{"formula": "Sc2SbO2", "sg": "I4/mmm", "xc": "MACE-MPA-0 (machine-learned potential)", "elastic constant C44 [GPa]": 4.95, "Poisson's ratio (Hill average)": 0.366}
{"formula": "In₂Al₂AsBi₃", "sg": "R3m", "xc": "GGA-PBEsol", "elastic constant C44 [GPa]": 17.36, "Poisson's ratio (Hill average)": 0.306, "longitudinal speed of sound in a polycrystal [km/s]": 3.295, "transverse speed of sound in a polycrystal [km/s]": 1.742, "elastic Debye temperature [K]": 181.9}
{"formula": "RhPdAs", "sg": "P4/nmm", "xc": "PET-MAD-S 1.6 (machine-learned potential)", "elastic constant C44 [GPa]": 14.03, "Poisson's ratio (Hill average)": 0.404, "longitudinal speed of sound in a polycrystal [km/s]": 4.447, "transverse speed of sound in a polycrystal [km/s]": 1.785, "elastic Debye temperature [K]": 241.1}
{"formula": "MgHgO₂", "sg": "R3̄m", "xc": "PBEsol+D3(BJ)", "elastic constant C44 [GPa]": -0.07}
{"formula": "Zn₂HgO₃", "sg": "R3̄m", "xc": "GGA-PBEsol", "elastic constant C44 [GPa]": 3.44, "Poisson's ratio (Hill average)": 0.424}
{"formula": "InGa₄N₅", "sg": "I4̄m2", "xc": "SevenNet-l3i5 (machine-learned potential)", "elastic constant C44 [GPa]": 112.0, "Poisson's ratio (Hill average)": 0.291, "Vickers hardness (empirical estimate) [GPa]": 11.93, "longitudinal speed of sound in a polycrystal [km/s]": 6.619, "transverse speed of sound in a polycrystal [km/s]": 3.591, "elastic Debye temperature [K]": 513.1}
{"formula": "TaV₂W₃C₃", "sg": "P3m1", "xc": "PET-OMat-S (machine-learned potential)", "elastic constant C44 [GPa]": 104.8, "Poisson's ratio (Hill average)": 0.287, "longitudinal speed of sound in a polycrystal [km/s]": 5.745, "transverse speed of sound in a polycrystal [km/s]": 3.141, "elastic Debye temperature [K]": 451.6}
{"formula": "InGa₂Sb₃", "sg": "P6₃mc", "xc": "PET-OMAD-S (machine-learned potential)", "elastic constant C44 [GPa]": 19.61, "Poisson's ratio (Hill average)": 0.284, "Vickers hardness (empirical estimate) [GPa]": 3.430, "longitudinal speed of sound in a polycrystal [km/s]": 3.662, "transverse speed of sound in a polycrystal [km/s]": 2.010, "elastic Debye temperature [K]": 213.5}
{"formula": "ZrRh₂Cu", "sg": "P4/mmm", "xc": "PET-OMat-S (machine-learned potential)", "elastic constant C44 [GPa]": 92.06, "Poisson's ratio (Hill average)": 0.316, "longitudinal speed of sound in a polycrystal [km/s]": 5.259, "transverse speed of sound in a polycrystal [km/s]": 2.727, "elastic Debye temperature [K]": 368.0}
{"formula": "Mo₃S₃Se₂Te", "sg": "P3m1", "xc": "rVV10", "elastic constant C44 [GPa]": 13.64, "Poisson's ratio (Hill average)": 0.251}
{"formula": "K₅BrI₄", "sg": "I4/mmm", "xc": "PET-MAD-S 1.6 (machine-learned potential)", "elastic constant C44 [GPa]": 4.46, "Poisson's ratio (Hill average)": 0.253, "longitudinal speed of sound in a polycrystal [km/s]": 2.700, "transverse speed of sound in a polycrystal [km/s]": 1.552, "elastic Debye temperature [K]": 146.8}
{"formula": "MgTaNi2", "sg": "P4/mmm", "xc": "SevenNet-l3i5 (machine-learned potential)", "elastic constant C44 [GPa]": 35.37, "Poisson's ratio (Hill average)": 0.347, "longitudinal speed of sound in a polycrystal [km/s]": 4.058, "transverse speed of sound in a polycrystal [km/s]": 1.962, "elastic Debye temperature [K]": 266.8}
{"formula": "MgCd₃S₂Se₂", "sg": "R3̄m", "xc": "PET-OMAD-S (machine-learned potential)", "elastic constant C44 [GPa]": 38.49, "Poisson's ratio (Hill average)": 0.293, "longitudinal speed of sound in a polycrystal [km/s]": 4.494, "transverse speed of sound in a polycrystal [km/s]": 2.433, "elastic Debye temperature [K]": 295.5}
{"formula": "InBNAs", "sg": "R3m", "xc": "PET-OMat-S (machine-learned potential)", "elastic constant C44 [GPa]": 26.50, "Poisson's ratio (Hill average)": 0.300, "longitudinal speed of sound in a polycrystal [km/s]": 5.483, "transverse speed of sound in a polycrystal [km/s]": 2.931, "elastic Debye temperature [K]": 393.1}
{"formula": "In₄NP₂As", "sg": "P3m1", "xc": "PET-MAD-S 1.6 (machine-learned potential)", "elastic constant C44 [GPa]": 26.10, "Poisson's ratio (Hill average)": 0.313, "Vickers hardness (empirical estimate) [GPa]": 4.591, "longitudinal speed of sound in a polycrystal [km/s]": 4.564, "transverse speed of sound in a polycrystal [km/s]": 2.379, "elastic Debye temperature [K]": 276.4}
{"formula": "DyCuP₂", "sg": "I4̄m2", "xc": "PET-OMat-S (machine-learned potential)", "elastic constant C44 [GPa]": 65.62, "Poisson's ratio (Hill average)": 0.248, "longitudinal speed of sound in a polycrystal [km/s]": 5.172, "transverse speed of sound in a polycrystal [km/s]": 2.994, "elastic Debye temperature [K]": 379.7}
{"formula": "YAu2In2", "sg": "I4/mmm", "xc": "PET-OMat-S (machine-learned potential)", "remark": "doubtful: the cell is unstable against strain in DFT", "elastic constant C44 [GPa]": 22.72, "Poisson's ratio (Hill average)": 0.413}
{"formula": "RuMoSi₄C₆", "sg": "P3m1", "xc": "PET-OMat-S (machine-learned potential)", "elastic constant C44 [GPa]": 80.06, "Poisson's ratio (Hill average)": 0.290, "longitudinal speed of sound in a polycrystal [km/s]": 8.411, "transverse speed of sound in a polycrystal [km/s]": 4.572, "elastic Debye temperature [K]": 681.2}
{"formula": "HfNb₃S₆", "sg": "R3̄", "xc": "MACE-MPA-0 (machine-learned potential)", "elastic constant C44 [GPa]": 36.15, "Poisson's ratio (Hill average)": 0.247, "longitudinal speed of sound in a polycrystal [km/s]": 4.174, "transverse speed of sound in a polycrystal [km/s]": 2.419, "elastic Debye temperature [K]": 287.4}
{"formula": "PdCuZnAl", "sg": "F4̄3m", "xc": "GGA-PBEsol", "elastic constant C44 [GPa]": 88.12, "Poisson's ratio (Hill average)": 0.385}
{"formula": "YRhCuZn", "sg": "F-43m", "xc": "GGA-PBEsol", "elastic constant C44 [GPa]": 5.94, "Poisson's ratio (Hill average)": 0.481, "longitudinal speed of sound in a polycrystal [km/s]": 3.870, "transverse speed of sound in a polycrystal [km/s]": 0.735, "elastic Debye temperature [K]": 98.83}
{"formula": "MgZn8", "sg": "I4/mmm", "xc": "PET-OMat-S (machine-learned potential)", "elastic constant C44 [GPa]": 6.09, "Poisson's ratio (Hill average)": 0.437}
{"formula": "CaZnPH", "sg": "R-3m", "xc": "PET-MAD-S 1.6 (machine-learned potential)", "elastic constant C44 [GPa]": 45.84, "Poisson's ratio (Hill average)": 0.180, "longitudinal speed of sound in a polycrystal [km/s]": 6.044, "transverse speed of sound in a polycrystal [km/s]": 3.774, "elastic Debye temperature [K]": 485.6}
{"formula": "LiYSn₂", "sg": "I4/mmm", "xc": "PET-OMat-S (machine-learned potential)", "elastic constant C44 [GPa]": 8.18, "Poisson's ratio (Hill average)": 0.343, "longitudinal speed of sound in a polycrystal [km/s]": 3.563, "transverse speed of sound in a polycrystal [km/s]": 1.744, "elastic Debye temperature [K]": 202.1}
{"formula": "Ti3AuZn2", "sg": "P4mm", "xc": "PET-OMat-S (machine-learned potential)", "elastic constant C44 [GPa]": 81.19, "Poisson's ratio (Hill average)": 0.351}
{"formula": "CsRb₃Se₂", "sg": "P4̄m2", "xc": "PET-OMat-S (machine-learned potential)", "elastic constant C44 [GPa]": 4.39, "Poisson's ratio (Hill average)": 0.312, "longitudinal speed of sound in a polycrystal [km/s]": 2.535, "transverse speed of sound in a polycrystal [km/s]": 1.324, "elastic Debye temperature [K]": 122.7}
{"formula": "SrRuTeO₆", "sg": "P312", "xc": "BEEF-vdW", "elastic constant C44 [GPa]": 36.04, "largest spin moment on one atom [μB]": 1.473, "Poisson's ratio (Hill average)": 0.298, "longitudinal speed of sound in a polycrystal [km/s]": 5.349, "transverse speed of sound in a polycrystal [km/s]": 2.870, "elastic Debye temperature [K]": 388.9}
{"formula": "InGa₅P₆", "sg": "P31m", "xc": "PET-OMAD-S (machine-learned potential)", "elastic constant C44 [GPa]": 36.26, "Poisson's ratio (Hill average)": 0.268, "Vickers hardness (empirical estimate) [GPa]": 6.272, "longitudinal speed of sound in a polycrystal [km/s]": 5.527, "transverse speed of sound in a polycrystal [km/s]": 3.110, "elastic Debye temperature [K]": 373.9}
{"formula": "NaCuHgSiS4", "sg": "I-4", "xc": "PET-MAD-S 1.6 (machine-learned potential)", "elastic constant C44 [GPa]": 23.28, "Poisson's ratio (Hill average)": 0.351, "longitudinal speed of sound in a polycrystal [km/s]": 4.374, "transverse speed of sound in a polycrystal [km/s]": 2.094, "elastic Debye temperature [K]": 252.0}
{"formula": "SnGe₃C₂", "sg": "P3m1", "xc": "PET-OMAD-S (machine-learned potential)", "elastic constant C44 [GPa]": 54.48, "Poisson's ratio (Hill average)": 0.266, "Vickers hardness (empirical estimate) [GPa]": 8.565, "longitudinal speed of sound in a polycrystal [km/s]": 5.458, "transverse speed of sound in a polycrystal [km/s]": 3.080, "elastic Debye temperature [K]": 399.1}
{"formula": "KBaSb", "sg": "P6₃/mmc", "xc": "LDA", "elastic constant C44 [GPa]": 17.70, "Poisson's ratio (Hill average)": 0.260, "longitudinal speed of sound in a polycrystal [km/s]": 3.276, "transverse speed of sound in a polycrystal [km/s]": 1.865, "elastic Debye temperature [K]": 186.9}
{"formula": "TaCu₅", "sg": "P4/mmm", "xc": "PET-MAD-S 1.6 (machine-learned potential)", "remark": "doubtful: it relaxed to a cell whose proportions differ from the given one's by over 8%", "elastic constant C44 [GPa]": 100.3, "Poisson's ratio (Hill average)": 0.377, "longitudinal speed of sound in a polycrystal [km/s]": 4.340, "transverse speed of sound in a polycrystal [km/s]": 1.932, "elastic Debye temperature [K]": 278.8}